Rb2YbI4 (I4/mmm, No. 139) / r2SCAN+rVV10 / enthalpy of formation -1.7 eV per atom
CaAgW2O8 (P-1, No. 2) / DFT-r2SCAN / enthalpy of formation -2.2 eV per atom